compound & space group & system & theory & remark & result & experiment \\
\hline
In$_{6}$Au$_{4}$Rb & P-6m2 & $\mathrm{Cu_{Au}}$ (9-fold site), 12.5% Cu & WC & - & density of states within about 0.4 eV of the Fermi energy 0.335 states/eV per atom & - \\
rutile tin dioxide & P4$_{2}$/mnm & (100)-oriented surface, 11.9 Å film & HSE06@PBE & - & electron affinity χ 6.4 eV & SnO2 (P42/mnm): electron affinity 4.8 eV \\
ZnMnO$_{2}$ & P1 & $\mathrm{v_{Zn}}^{0}$ (site 2 of 2), 32-atom cell, from the pure elements & DFT (PBE) & - & formation energy E$_{f}$ 1.9 eV & - \\
KCsAs$_{2}$F$_{12}$ & P-1 & - & DFT (PBEsol) & - & E$_{f}$ -2.5 eV atom⁻¹ & - \\
Hf2CH & R-3m & - & DFT (PBE) & - & density of states within about 0.4 eV of the Fermi energy 0.456 states/eV per atom & - \\
ZrNb3C4 & R-3m & - & DFT (PBE) & - & density of states within about 0.4 eV of the Fermi energy 0.333 states/eV per atom & - \\
BiLaO$_{2}$I$_{2}$ & P4mm & - & r²SCAN+rVV10 & - & elastic modulus C$_{13}$ 17.10 GPa; elastic modulus C$_{33}$ 28.01 GPa; elastic modulus C$_{44}$ 9.02 GPa; Voigt-Reuss-Hill Poisson ratio ν$_{VRH}$ 0.268 & - \\
reidite-type hafnium silicate & - & (001)-oriented surface, 10.5 Å film & DFT (PBEsol) & - & electron affinity χ 2.9 eV & - \\
Si$_{2}$CGe & P3m1 & (11-20)-oriented surface, 8.7 Å film & PET-OMAD-S (machine-learned potential) & - & surface energy 0.5 J m-2 & - \\
TiHfSi$_{2}$ & P2$_{1}$/m & (010)-oriented surface, 5.5 Å film & AM05 & doubtful: it includes the strain energy of another functional's geometry & surface energy 2.1 J m-2 & - \\
InScO$_{3}$ & R-3 & - & DFT-LDA & - & minimum optical phonon frequency ω$_{min}$ at the Γ point (imaginary modes negative) 143.9 1/cm & - \\
D022 zirconium trialuminide & - & (100)-oriented surface, 4.0 Å film & DFT (PBE) & - & work function 3.9 eV & ZrAl3 (phase not stated): work function 3.31 eV (1400 K, approximate) \\